[rev-vdW-DF2] atomic S on the Sc-terminated ScSi(010) surface, axes c < a < b, 1.7 S atoms/nm², most stable site: S vibrational frequency (lowest of three modes, frozen lattice) = 93 cm^-1, intermediate frequency among the three frozen-host vibrational modes of the sulfur atom = 96 cm^-1, wavenumber ν̃ of the highest of three localised sulfur vibrations in a static lattice = 300 cm^-1